DFT results

compound; case; method; remark; variation of the out-of-plane electrostatic potential step Δφ (upper vacuum minus lower vacuum) [V]
SnS₂ monolayer on a polar CuInP₂Se₆ monolayer; √3×√3 on 1×1 cells, rotated by 30°, the polar layer strained to fit, as the polar layer's dipole switches from away from SnS2 to toward it; HSE06-D3(BJ) on r2SCAN+rVV10 geometries; not checked against measurements; 0.695